Computed values

crystal, space group, case, functional, remark, result
B2 TiRu, Pm-3m, -, PBEsol+DMFT, -, largest lasting moment of a d shell in the paramagnet 0.000 μB; largest instantaneous moment of a d shell 1.555 μB
CsVSSe2 (010), "P-1, no. 2", t_film = 13.1 Å, PBEsol+DMFT, -, largest lasting moment of a d shell in the paramagnet 1.331 μB; largest instantaneous moment of a d shell 2.118 μB
TaRuFeAl, "F-43m, no. 216", "neutral Al antisite on the Fe site, 32-atom host supercell", PBEsol+DMFT, -, largest lasting moment of a d shell in the paramagnet 0.265 μB; largest instantaneous moment of a d shell 1.667 μB
NbMoPt4 (110), "Pmmm, no. 47", t_film = 4.5 Å, PBEsol+DMFT, -, largest lasting moment of a d shell in the paramagnet 0.154 μB; largest instantaneous moment of a d shell 1.820 μB; mass enhancement of the quasiparticles 1.079
Mn2TiSe4, "Cm, no. 8", -, PBEsol+DMFT, -, largest lasting moment of a d shell in the paramagnet 4.708 μB; largest instantaneous moment of a d shell 4.740 μB
ScRh2CoB, "P4/mmm, no. 123", "Ni-for-Rh substitution, 1 of 12 replaced", PBEsol+DMFT, -, largest lasting moment of a d shell in the paramagnet 0.661 μB; largest instantaneous moment of a d shell 1.486 μB
A15 V3Ni, -, "Sb-for-Ni substitution, with 12.5% antimony", PBEsol+DMFT, -, largest lasting moment of a d shell in the paramagnet 0.309 μB; largest instantaneous moment of a d shell 1.927 μB
YScIrNi, "F-43m, no. 216", -, PBEsol+DMFT, -, largest lasting moment of a d shell in the paramagnet 0.100 μB; largest instantaneous moment of a d shell 0.994 μB; mass enhancement of the quasiparticles 1.163
FeGa5, "I4/mcm, no. 140", "Si-for-Ga substitution (2-fold site), 1 of 20 replaced", PBEsol+DMFT, -, largest lasting moment of a d shell in the paramagnet 0.492 μB; largest instantaneous moment of a d shell 1.741 μB
LaRuIn, P-62m, -, PBEsol+DMFT, -, largest lasting moment of a d shell in the paramagnet 0.131 μB; largest instantaneous moment of a d shell 1.507 μB; mass enhancement of the quasiparticles 1.130
Co4Ni3Pd, P-6m2, -, PBEsol+DMFT, -, largest lasting moment of a d shell in the paramagnet 1.065 μB; largest instantaneous moment of a d shell 1.700 μB; mass enhancement of the quasiparticles 2.555
GdPd2Si, Pnma, "(100) surface, 3.7 Å film", PBEsol+DMFT, -, largest lasting moment of a d shell in the paramagnet 0.021 μB; largest instantaneous moment of a d shell 0.759 μB; mass enhancement of the quasiparticles 1.007
CaV2O5, "P21/m, no. 11", "Ir-for-Ca substitution, 1 of 4 replaced", PBEsol+DMFT, -, largest lasting moment of a d shell in the paramagnet 1.005 μB; largest instantaneous moment of a d shell 1.617 μB
Ta2Mn3Ge, R-3m, -, PBEsol+DMFT, -, largest lasting moment of a d shell in the paramagnet 1.174 μB; largest instantaneous moment of a d shell 2.286 μB
B2 NiAl, -, -, PBEsol+DMFT, -, largest lasting moment of a d shell in the paramagnet 0.039 μB; largest instantaneous moment of a d shell 0.929 μB
MoBr4, C2/m, "Se substituting for Br (site 1 of 3), 1 in 24", PBEsol+DMFT, "doubtful: the cells may differ in a second way, such as a distortion that only some of them made, so their differences needn't come from the stated change", largest lasting moment of a d shell in the paramagnet 0.976 μB; largest instantaneous moment of a d shell 1.937 μB
Nb3Ga2C, P4132, "(001) surface, 3.5 Å film", PBEsol+DMFT, -, largest lasting moment of a d shell in the paramagnet 0.184 μB; largest instantaneous moment of a d shell 1.726 μB; mass enhancement of the quasiparticles 1.117
Ta2W3, -, "(001)-oriented slab, ~8 Å slab cut parallel to {100} of the cubic parent structure, with Mo occupying the outermost W sites", PBEsol+DMFT, -, largest lasting moment of a d shell in the paramagnet 0.395 μB; largest instantaneous moment of a d shell 1.878 μB; mass enhancement of the quasiparticles 1.214
Tl2MnSnTe4, "I-42m, no. 121", -, PBEsol+DMFT, not the ground state, largest lasting moment of a d shell in the paramagnet 4.812 μB; largest instantaneous moment of a d shell 4.832 μB
Fe2Zn2OTe3, P2221, -, PBEsol+DMFT, -, largest lasting moment of a d shell in the paramagnet 2.425 μB; largest instantaneous moment of a d shell 2.644 μB
Mo2Co3Si4, Imm2, "(010) surface, 17.3 Å film", PBEsol+DMFT, -, largest lasting moment of a d shell in the paramagnet 0.195 μB; largest instantaneous moment of a d shell 1.825 μB; mass enhancement of the quasiparticles 1.178
TiTaSn4, "I4/mcm, no. 140", "Hf-for-Ti substitution, 1 of 4 replaced", PBEsol+DMFT, -, largest lasting moment of a d shell in the paramagnet 0.254 μB; largest instantaneous moment of a d shell 1.621 μB
FeCo3N, "R-3m, no. 166", -, PBEsol+DMFT, -, largest lasting moment of a d shell in the paramagnet 2.864 μB; largest instantaneous moment of a d shell 2.979 μB
L12 TiPd3, Pm-3m, "Co substituting for Ti, 1 in 8", PBEsol+DMFT, -, largest lasting moment of a d shell in the paramagnet 1.938 μB; largest instantaneous moment of a d shell 1.996 μB